Within LAK on r²SCAN geometries, an O atom (bonded to 1 In and 2 Ga at 1.87 to 2.12 Å) in amorphous In-Ga oxide (In:Ga = 1:2) (defect-free, quenched sample 8) (remark: such values missed their lab check; a learned potential made the glass) is found to have a C_Q(¹⁷O) of 4.91 MHz.

An O atom (bonded to 3 Ga at 1.83 to 1.95 Å) in In-Ga-Zn oxide (amorphous, 2:3:1 metal atomic ratio) (defect-free quenched configuration #8) was studied in r²SCAN with semicore states (remark: such values missed their lab check; a learned potential made the glass), where its C_Q(¹⁷O) equals 5.43 MHz.